DFT results

Calculations on Laves phase U2Fe3Ge in P6_3/mmc with DFT (r2SCAN) yield a size of the spin moment per uranium atom with spin-orbit interaction included of 1.62 μB, a size of the spin moment per iron atom with spin-orbit interaction included of 2.28 μB and a net spin moment with SOC of 2.13 μB per formula unit.
With DFT (r2SCAN), we obtain for CaPuPd2P2 in P-3m1 a size of the spin moment per plutonium atom with spin-orbit interaction included of 4.49 μB.
Calculations on In2CrNpO8 in Cmmm with DFT (r2SCAN) yield a size of the spin moment per chromium atom with spin-orbit interaction included of 1.68 μB and a size of the spin moment per neptunium atom with spin-orbit interaction included of 0.99 μB.
With DFT (r2SCAN), we obtain for Cs3K2HgF9 in P-3m1 a size of the spin moment per mercury atom with spin-orbit interaction included of 0.55 μB and a net spin moment with SOC of 1.96 μB per formula unit.